Compound  Symmetry  Theory  Result
Zr₆Bi₂Sb  No. 189  DFT-r2SCAN  plasma frequency 2.08 eV; rms Fermi velocity 2.17 ×10⁵ m/s; resistivity times mean free path 27.7 ×10⁻¹⁶ Ω m²; lowest plasma frequency 1.95 eV; highest plasma frequency 2.32 eV; resistivity times mean free path along best axis 19.8 ×10⁻¹⁶ Ω m²
CuScTe₂  No. 160  r2SCAN+rVV10  electrons per atom (filled shells, Cu 3d) 9.8; band centre from the valence band top (filled shells, Cu 3d) -2.95 eV; electrons per atom (filled shells, Sc 3d) 1.7; band centre from the valence band top (filled shells, Sc 3d) -2.87 eV; electrons per atom (filled shells, Te 5s) 1.8; band centre from the valence band top (filled shells, Te 5s) -11.75 eV
Nb₂MoFe  No. 123  DFT-r2SCAN  states at the Fermi level per eV per atom of its element (Nb 4d) 0.66; states at the Fermi level per eV per atom of its element (Mo 4d) 0.51; states at the Fermi level per eV per atom of its element (Fe 3d) 0.71
BaRu2Al9  P6/mmm  DFT-r2SCAN  mean Bader basin volume (Ba) 28.2 Å³; mean Bader basin volume (Ru) 40.4 Å³; mean Bader basin volume (Al) 13.7 Å³
Sr2LaCoMnO7  Cm  r2SCAN+U  theoretical whole band gap of the insulating spin 1.82 eV
MgCd₇O₈  No. 156  DFT-r2SCAN  electron density of states mass 0.13 m_e; effective density of conduction states at 300 K 1.2e+18 per cm³; distance to the next conduction band 4.08 eV; hole mass 2.0 m_e; hole density of states mass 3.2 m_e; effective density of valence states at 300 K 1.5e+20 per cm³
Fr₂YCuBr₆  No. 225  r2SCAN+rVV10 shifted to the HSE06 gap  onset of direct absorption at 10 per μm 4.46 eV; direct absorption at 589 nm 0.00 per μm; efficiency of an ideal solar cell 0.5 μm thick by direct absorption 0.0 %
CoPdSn4  R-3m  DFT-r2SCAN  states at the Fermi level 0.33 per eV per atom